DFT results

La₀.₁₈₁₈Si₀.₁₈₁₈O₀.₆₃₆₄ glass, oxygen vacancy (V_O), mean over sites by r2SCAN (remark: the same calculation in HSE06 failed its lab check; a learned potential made the glass) → E(2+/+) - E_VBM 3.77 eV, E(+/0) - E_VBM 2.13 eV, E(0/-) - E_VBM 4.41 eV, E(-/2-) - E_VBM 4.77 eV, E(2+/0) - E_VBM 2.95 eV, E(0/2-) - E_VBM 4.59 eV
amorphous Ge47Te53 by r²SCAN+rVV10 (remark: a learned potential made the glass; this method failed its lab check; its conductivities tend to be low) → thermal conductivity (Allen-Feldman, 300 K) 0.167 W/m-K, coefficient of thermal diffusivity at 300 K 0.128 mm²/s
La₂O₃-Al₂O₃-SiO₂ glass (19.8 mol% SiO₂ and 18.9 mol% Al₂O₃, balance La₂O₃) by r²SCAN with HSE06's shift (remark: a learned potential made the glass) → computed Tauc optical gap 5.371 eV, refractive index at 633 nm 1.937
non-crystalline Fe₆₈B₂₁Co₁₁ by r2SCAN (remark: a learned potential made the glass) → density 7.441 g cm⁻³, mean coordination number (MCN) 12.14, average bond distance 2.460 Å, formation energy 0.017 eV per atom
Se₅₃Ge₃₁Te₁₆ glass by r²SCAN+rVV10 (remark: a learned potential made the glass) → density 4.510 g cm⁻³, Young's modulus (Y) 18.768 GPa, mean coordination number (MCN) 2.633, average bond distance 2.444 Å, formation energy -0.141 eV per atom
Si₀.₈₃La₀.₁Al₀.₀₇O₀.₅₆N₀.₉₁ glass by r²SCAN+rVV10 (remark: a learned potential made the glass) → average BEC of Al 2.76 e, average BEC of La 3.96 e, average BEC of N -2.38 e, average BEC of O -2.00 e, average BEC of Si 3.23 e
Se₆₅S₂₁Ge₁₄ glass by r²SCAN+rVV10 (remark: a learned potential made the glass) → density 3.726 g cm⁻³, Young's modulus (Y) 10.645 GPa, mean coordination number (MCN) 2.280, average bond distance 2.318 Å, formation energy -0.040 eV per atom
Zr₀.₉Ge₀.₀₅Hf₀.₀₅O₂ glass by r²SCAN+rVV10 (remark: a learned potential made the glass; this method failed its lab check; its conductivities tend to be low) → thermal conductivity (Allen-Feldman, 300 K) 1.06 W/m-K, coefficient of thermal diffusivity at 300 K 0.418 mm²/s